| compound | symmetry | system | theory | result |
|---|---|---|---|---|
| Cu2SrGeS4 | P3221, #154 | +4.5% strain along [11-20], no Poisson relaxation | SevenNet-l3i5 (machine-learned potential) | energy relative to the unstrained cell 10.26 meV/atom; uniaxial stress, positive in tension 3.294 GPa |
| Al4Co3 | I4/mmm, #139 | +1.5% equibiaxial strain in (001), other strain components zero | SevenNet-0 (machine-learned potential) | energy relative to the unstrained cell 4.183 meV/atom; mean in-plane stress, positive in tension 3.542 GPa |
| ZnCd7SeTe7 | R3m, #160 | biaxial ε_∥ = -2%, (0001) plane | Stillinger-Weber (force field) | energy relative to the unstrained cell 7.330 meV/atom; mean in-plane stress, positive in tension -1.844 GPa |
| β-TaLi3O4 | - | -3% strain along [100], no Poisson relaxation | r2SCAN meta-GGA | energy relative to the unstrained cell 4.838 meV/atom; uniaxial stress, positive in tension -5.331 GPa |